Computed values

compound; symmetry; case; theory; remark; result
reaction RuHF4* + H* → RuF4* + H2* on the Ru(0001) surface; -; -; harmonic transition-state theory on optB88-vdW//rev-vdW-DF2; "the same calculation in rev-vdW-DF2 missed its lab check on barriers; a much lower path may exist; DFT didn't follow the whole path"; "log10 of the forward rate coefficient in s⁻¹ per surface site at 200 °C, for unit coverages of the reactants -0.3; log10 of the forward rate coefficient in s⁻¹ per surface site at 300 °C, for unit coverages of the reactants 2.1; log10 of the forward rate coefficient in s⁻¹ per surface site at 400 °C, for unit coverages of the reactants 3.7; log10(k_rev/s⁻¹) at 300 °C, per site at unit coverages 3.1"
amorphous In-Ga-Zn-O (In:Ga:Zn = 1:4:1); -; "H atom (neighbours Zn at 1.67 Å (which has 3 O), Zn at 2.05 Å (4 O), In at 2.15 Å (5 O); nearest O at 2.60 and 2.61 Å) at an O vacancy holding one H (charge 0; as H on metal; the missing O was bonded to 1 In, 1 Ga and 2 Zn; nearest metals Zn at 1.7 Å, Zn at 1.9 Å, Ga at 2.2 Å, In at 2.4 Å and Ga at 3.5 Å)"; LAK on r²SCAN geometries; "not checked against measurements; a learned potential made the glass; this form is never the stable one in HSE06"; "¹H isotropic hyperfine coupling constant 2.1 MHz; ¹H hyperfine coupling tensor principal component (smallest in magnitude) 0.9 MHz; ¹H hyperfine interaction along the principal axis of second-strongest coupling 1.4 MHz; ¹H HFCC (largest-magnitude principal component) 3.9 MHz"
reaction MoCp2* + O* → Mo(cyclo[CCHCHCHCH])(Cp)* + OH* on Mo(111); -; -; optB88-vdW//rev-vdW-DF2; this method puts whole depositions too far uphill; ΔE of reaction with adsorbates at infinite separation 0.42 eV
anatase (TiO2)_8 containing 5 substitutional Zr at Ti positions; -; one special quasirandom structure, stress-free, space group P2, ideal anatase axes ordered a ≤ b, monodomain, fixed strain, T = 0 K; GGA-PBEsol; the same calculation in r2SCAN+rVV10 missed its lab check; "b-axis large-signal dielectric constant κ for a ±1 MV/cm field swing 28.5; induced polarisation along the b axis at 1 MV/cm, in the stiffer sense 2.43 μC/cm2; volumetric capacitive energy density at 1 MV cm⁻¹ along b, for the field sign giving the smaller induced polarization 1.21 J/cm³; electric-field-induced polarisation under 1 MV/cm in the more polarisable sense of the b axis 2.44 μC/cm2; b-axis energy storage density (ESD) at 1 MV/cm in the softer sense 1.22 J/cm³"
splitting of the PF adsorbate into fluorine and phosphorus adatoms on the silicon-terminated (011) face of IrSi (unit-cell edges b < a < c); -; -; RPBE//rev-vdW-DF2; -; transition-state energy relative to the adsorbed reactant 0.24 eV
fluorinated anatase TiO2(101), with 5.2 terminal F and 5.2 bridging F per nm²; -; "surface F atom (bonded to Ti; level with the surface's top heavy atom; one of 6 alike)"; r²SCAN on r²SCAN+rVV10 geometries; -; "Bader charge on F in the ground state -0.56 e; Bader charge of F with the core hole (hole charge included) 0.06 e"
H-passivated Ge(100)-(2×1), each dimer atom bonded to one H; -; reaction Ge-H* + MoO2Cl2 → Ge-Cl* + MoHO2Cl (ligand's swap with surface hydrogen), A = 1.28 nm² per surface cell; RPBE//r²SCAN+rVV10; not checked against measurements; "activation barrier from the adsorbed state 0.93 eV; ΔETS with reactants at infinite separation as reference 1.32 eV; reverse barrier from the adsorbed products 0.13 eV; maximum uphill energy along the full pathway through desorption, from any state to any later one 1.32 eV"
SrNi2P2; I4/mmm, No. 139; cell and coordinates from the r²SCAN meta-GGA; r²SCAN + SOC; -; "G/A (ballistic) across (001) 0.376 ×10¹⁵ S/m²; G/A (ballistic) across (100) 0.813 ×10¹⁵ S/m²; G/A (ballistic) across (110) 0.802 ×10¹⁵ S/m²; G/A (ballistic) across (101) 0.784 ×10¹⁵ S/m²; G/A (ballistic) across (111) 0.787 ×10¹⁵ S/m²"
dissociative attachment of a free electron to GeHCl (gas phase, products GeH⁻ and Cl); -; -; CCSD(T)//ωB97X-D3(BJ); not checked against measurements; 0 K thermochemical limit for the reaction 2.82 eV
hydrogen-terminated Si(001)-2×1 surface; -; "reaction BCl3(g) + H* → BCl2* + HCl(g) (exchange with a surface group; the two bonds swap partners) at a surface Ge atom next to Ge, A = 2.36 nm² per surface cell"; rev-vdW-DF2//r²SCAN+rVV10; not checked against measurements; "adsorption energy before reaction (negative if bound) -0.25 eV; energy of the separated products relative to the separated reactants 0.48 eV; reaction energy to the adsorbed product state, referenced to the separated reactants, before desorption 0.35 eV; ΔE_des of the gaseous product 0.13 eV"
gaseous Mo(allyl)2; -; name: bis(allyl)molybdenum; ωB97M-V//ωB97X-D3(BJ); "not checked against measurements; a ground state's spin is unsure"; "VIE 6.70 eV; ionization energy (adiabatic) 6.17 eV; vertical electron affinity 0.18 eV; AEA 0.84 eV; E(neutral) − E(anion) at the anion's equilibrium geometry 1.23 eV"
GaN; -; complex formed by a native nitrogen interstitial and a native nitrogen interstitial (N(i)–N(i)), net charge 0 e; r²SCAN; -; "QTAIM charge of a single N atom 3.3 Å away from the defect centre -1.61 e; QTAIM charge of a single Ga atom 4.3 Å away from the defect centre 1.61 e"